Task: estimate the MACE-MPA-0 (machine-learned potential) result for CaMg2CdSe4 [Fmmm].
Answer: elastic constant C44 31.01 GPa, highest zone-centre vibration of the computed cell 261.0 cm⁻¹, Poisson's ratio (Hill average) 0.266, longitudinal speed of sound in a polycrystal 4.622 km/s, transverse speed of sound in a polycrystal 2.610 km/s and elastic Debye temperature 302.9 K

Q: What does PET-OMat-S (machine-learned potential) give for Ag12Bi3Sn [P4/mmm]?
A: The elastic constant C44 is 21.91 GPa, the Poisson's ratio (Hill average) is 0.371, the longitudinal speed of sound in a polycrystal is 3.022 km/s, the transverse speed of sound in a polycrystal is 1.366 km/s and the elastic Debye temperature is 167.5 K.

Task: estimate the GGA-PBEsol result for titanium [Fm-3m, no. 225].
Answer: elastic constant C44 59.83 GPa, Poisson's ratio (Hill average) 0.350, longitudinal speed of sound in a polycrystal 5.875 km/s, transverse speed of sound in a polycrystal 2.820 km/s and elastic Debye temperature 369.9 K
As measured, Ti (P63/mmc) has a transverse speed of sound of 3125 m/s (298 K) and a Debye temperature of 420 K (low-temperature value). As measured, Ti (hcp, P63/mmc) has a Poisson's ratio of 0.321. As measured, Ti (phase not stated) has a longitudinal speed of sound of 6070 m/s (polycrystal, 293 K, isotropic, unbounded solid).

Task: estimate the PET-OMat-S (machine-learned potential) result for MnNi<sub>5</sub>In<sub>4</sub> [P4/mmm, no. 123].
Answer: elastic constant C44 63.06 GPa, Poisson's ratio (Hill average) 0.345, longitudinal speed of sound in a polycrystal 4.367 km/s, transverse speed of sound in a polycrystal 2.125 km/s and elastic Debye temperature 288.8 K

Task: estimate the GAM result for Pb<sub>3</sub>Si<sub>3</sub>N<sub>8</sub> [P-6, no. 174].
Answer: elastic constant C44 46.33 GPa, Poisson's ratio (Hill average) 0.267, longitudinal speed of sound in a polycrystal 4.922 km/s, transverse speed of sound in a polycrystal 2.777 km/s and elastic Debye temperature 378.0 K

Task: estimate the SevenNet-l3i5 (machine-learned potential) result for La<sub>6</sub>Cu<sub>2</sub>ZnAg<sub>3</sub> [I4mm, no. 107].
Answer: elastic constant C44 17.28 GPa, Poisson's ratio (Hill average) 0.365, longitudinal speed of sound in a polycrystal 3.148 km/s, transverse speed of sound in a polycrystal 1.452 km/s and elastic Debye temperature 163.2 K

Task: estimate the PET-OMAD-S (machine-learned potential) result for YPd<sub>4</sub>Cu<sub>2</sub>Si [R-3m, no. 166].
Answer: elastic constant C44 23.21 GPa, Poisson's ratio (Hill average) 0.405, longitudinal speed of sound in a polycrystal 4.313 km/s, transverse speed of sound in a polycrystal 1.723 km/s and elastic Debye temperature 236.3 K

Q: What does PET-OMat-S (machine-learned potential) give for Ca<sub>2</sub>Rh<sub>3</sub>P [R-3m, no. 166]?
A: The elastic constant C44 is 28.34 GPa, the Poisson's ratio (Hill average) is 0.336, the longitudinal speed of sound in a polycrystal is 5.103 km/s, the transverse speed of sound in a polycrystal is 2.538 km/s and the elastic Debye temperature is 329.2 K.

Q: What does SevenNet-0 (machine-learned potential) give for Ti<sub>2</sub>FeCoSb<sub>2</sub> [R3m, no. 160]?
A: The elastic constant C44 is 41.22 GPa, the Poisson's ratio (Hill average) is 0.346, the longitudinal speed of sound in a polycrystal is 4.831 km/s, the transverse speed of sound in a polycrystal is 2.341 km/s and the elastic Debye temperature is 304.0 K.

Q: What does MACE-MPA-0 (machine-learned potential) give for Ti<sub>4</sub>MnCu<sub>3</sub> [P4/mmm, no. 123]?
A: The elastic constant C44 is 56.65 GPa, the Poisson's ratio (Hill average) is 0.354, the longitudinal speed of sound in a polycrystal is 5.248 km/s, the transverse speed of sound in a polycrystal is 2.492 km/s and the elastic Debye temperature is 345.1 K.

Task: estimate the PET-OMat-S (machine-learned potential) result for Rh3NiCu2 [P4mm].
Answer: elastic constant C44 122.4 GPa, Poisson's ratio (Hill average) 0.303, longitudinal speed of sound in a polycrystal 5.390 km/s, transverse speed of sound in a polycrystal 2.865 km/s and elastic Debye temperature 406.6 K

Task: estimate the DFT-LDA result for MnFeHfSn<sub>2</sub> [I-4m2, no. 119].
Answer: elastic constant C44 40.43 GPa, largest spin moment on one atom 2.655 μB, magnetocrystalline anisotropy (positive for an easy axis) -0.287 meV/atom, magnetocrystalline anisotropy per volume (positive for an easy axis) -2.631 MJ/m³ and orbital moment of the most magnetic element 0.023 μB

Task: estimate the PET-OMAD-S (machine-learned potential) result for ordered In<sub>0.4</sub>Ga<sub>0.6</sub>P<sub>0.6</sub>Sb<sub>0.4</sub> [R3m, no. 160].
Answer: elastic constant C44 23.74 GPa, Poisson's ratio (Hill average) 0.298, Vickers hardness (empirical estimate) 4.020 GPa, longitudinal speed of sound in a polycrystal 4.271 km/s, transverse speed of sound in a polycrystal 2.292 km/s and elastic Debye temperature 259.2 K

Q: What does PET-OMAD-S (machine-learned potential) give for Zr<sub>4</sub>SiN<sub>5</sub> [R-3m, no. 166]?
A: The elastic constant C44 is 174.3 GPa, the Poisson's ratio (Hill average) is 0.270, the longitudinal speed of sound in a polycrystal is 7.769 km/s, the transverse speed of sound in a polycrystal is 4.360 km/s and the elastic Debye temperature is 649.9 K.

Task: estimate the PET-OMat-S (machine-learned potential) result for Y2AgZn4Ga3 [P-4m2].
Answer: elastic constant C44 38.34 GPa, Poisson's ratio (Hill average) 0.317, longitudinal speed of sound in a polycrystal 4.167 km/s, transverse speed of sound in a polycrystal 2.158 km/s and elastic Debye temperature 270.4 K

Task: estimate the MACE-MPA-0+D3(BJ) (machine-learned potential) result for titanium nitride bromide [R-3m, no. 166].
Answer: elastic constant C44 4.21 GPa and Poisson's ratio (Hill average) 0.359